DFT results

Crystal & Case & Method & Remark & Energy of adsorption, negative when adsorption is favorable [eV] \\
\hline
MeOH adsorbed on α-cristobalite SiO2(101) with 4.9 single silanols per nm² & molecularly adsorbed at 0.61 per nm² & r2SCAN+rVV10 & this method missed its lab check & -0.82 \\